Computed values

When MgGeO3 [No. 146] ((0001)-plane biaxial strain: -3.6%) is calculated with HSE06, the lattice strain Δd/d0 of the (0001) planes is 2.241 %.
We ran r²SCAN+rVV10 on Sc2STe2 [No. 166] ((0001)-plane biaxial strain: +0.8%) and found that its lattice strain Δd/d0 of the (0001) planes is -0.396 %.
We ran r2SCAN on Ni4In3Sn2Sb [No. 156] ((0001)-plane biaxial strain: -3.6%) and found that its lattice strain Δd/d0 of the (0001) planes is 4.182 %.
When ZrCu2Sn [No. 194] ((0001)-plane biaxial strain: -1.2%) is calculated with r2SCAN, the lattice strain Δd/d0 of the (0001) planes is 1.060 %.
We ran r2SCAN on Hf3Ru4Zn [No. 166] ((0001)-plane biaxial strain: +2%) and found that its lattice strain Δd/d0 of the (0001) planes is -1.587 %.
When hexagonal Fe3Ge ((0001)-plane biaxial strain: -1.2%) is calculated with PBEsol, the lattice strain Δd/d0 of the (0001) planes is 0.807 %.
When Ti3Nb2V2N7 [No. 160] ((0001)-plane biaxial strain: +0.75%) is calculated with r2SCAN, the lattice strain Δd/d0 of the (0001) planes is -0.721 %.
We ran r2SCAN on Ti7Ni6 [R-3m] (+1.5% biaxial strain in the (0001) plane) and found that its lattice strain Δd/d0 of the (0001) planes is -1.428 %.
When IrCo2 [P-3m1] (+1.6% biaxial strain in the (0001) plane) is calculated with PBEsol, the lattice strain Δd/d0 of the (0001) planes is -0.797 %.
When W4Mo3 [No. 166] ((0001)-plane biaxial strain: +1.2%) is calculated with r2SCAN, the lattice strain Δd/d0 of the (0001) planes is -1.015 %.
When Ca2PdCuP2 [P-6m2] (-1% biaxial strain in the (0001) plane) is calculated with r2SCAN, the lattice strain Δd/d0 of the (0001) planes is 0.652 %.
When W3Se2Te4 [No. 187] ((0001)-plane biaxial strain: -1%) is calculated with r²SCAN+rVV10, the lattice strain Δd/d0 of the (0001) planes is 0.412 %.
We ran PBEsol on Ba3NiO4 [No. 167] ((0001)-plane biaxial strain: -0.5%) and found that its lattice strain Δd/d0 of the (0001) planes is 0.464 %.
We ran r²SCAN+D3(BJ) on CuAgIrBr6 [R3] (+2.4% biaxial strain in the (0001) plane) and found that its lattice strain Δd/d0 of the (0001) planes is -2.297 %.
When MnRe2O8 [P-3m1] (+1% biaxial strain in the (0001) plane) is calculated with r²SCAN+rVV10 (remark: not the ground state), the lattice strain Δd/d0 of the (0001) planes is -3.177 %.
When SnGeSSe3 [P3m1] (+1.6% biaxial strain in the (0001) plane) is calculated with HSE06+D3, the lattice strain Δd/d0 of the (0001) planes is -1.039 %.
When PtZn2Ge [P63/mmc] (+3% biaxial strain in the (0001) plane) is calculated with r2SCAN, the lattice strain Δd/d0 of the (0001) planes is -1.180 %.
We ran r2SCAN on ZrCo6Ge4Si2 [P-6m2] (+3% biaxial strain in the (0001) plane) and found that its lattice strain Δd/d0 of the (0001) planes is -1.516 %.
When WNb2S4Se2 [No. 156] ((0001)-plane biaxial strain: +1.5%) is calculated with r²SCAN+D3(BJ), the lattice strain Δd/d0 of the (0001) planes is -0.463 %.
When HfZrTaSe6 [No. 156] ((0001)-plane biaxial strain: +0.5%) is calculated with r²SCAN+D3(BJ), the lattice strain Δd/d0 of the (0001) planes is -0.218 %.
We ran r²SCAN+rVV10 on Ga5N4Sb [No. 160] ((0001)-plane biaxial strain: +1%) and found that its lattice strain Δd/d0 of the (0001) planes is -0.313 %.
When TcCuF6 [No. 148] ((0001)-plane biaxial strain: +1.5%) is calculated with r2SCAN, the lattice strain Δd/d0 of the (0001) planes is -1.142 %.
We ran HSE06 on Sr2CuO2I [No. 166] ((0001)-plane biaxial strain: -1.6%) and found that its lattice strain Δd/d0 of the (0001) planes is 1.106 %.
We ran r2SCAN on D019 V3Sn ((0001)-plane biaxial strain: -0.5%) and found that its lattice strain Δd/d0 of the (0001) planes is 0.353 %.
We ran r2SCAN on Ti3CoPt2Si3 [No. 156] ((0001)-plane biaxial strain: -2%) and found that its lattice strain Δd/d0 of the (0001) planes is 2.132 %.
We ran HSE06 on SrLa2SnO6 [No. 146] ((0001)-plane biaxial strain: +1%) and found that its lattice strain Δd/d0 of the (0001) planes is -1.185 %.
When Nb4W2Mo3 [No. 164] ((0001)-plane biaxial strain: +1%) is calculated with r2SCAN, the lattice strain Δd/d0 of the (0001) planes is -1.148 %.
We ran r²SCAN+D3(BJ) on Zr3Se5Te [No. 146] ((0001)-plane biaxial strain: -4.5%) and found that its lattice strain Δd/d0 of the (0001) planes is 1.922 %.
We ran HSE06 on Ca3Ga3Si2SbO14 [No. 150] ((0001)-plane biaxial strain: +1.5%) and found that its lattice strain Δd/d0 of the (0001) planes is -1.067 %.
When Nb3AlN2 [No. 194] ((0001)-plane biaxial strain: -2%) is calculated with r2SCAN, the lattice strain Δd/d0 of the (0001) planes is 3.562 %.
We ran r2SCAN on TiIrCuAl5 [No. 156] ((0001)-plane biaxial strain: +2%) and found that its lattice strain Δd/d0 of the (0001) planes is -2.180 %.
When AsP3 [No. 160] ((0001)-plane biaxial strain: -2.25%) is calculated with r²SCAN+D3(BJ), the lattice strain Δd/d0 of the (0001) planes is 20.01 %.